We ran r2SCAN on Ca3Au2AgIn3 (space group P-62m) and found that its a-axis lattice constant is 7.972 Å, its unit-cell parameter c is 3.875 Å, its volumetric mass density is 7.524 g/cc, its mean nearest-neighbor separation is 2.968 Å and its shortest interatomic contact is 2.867 Å.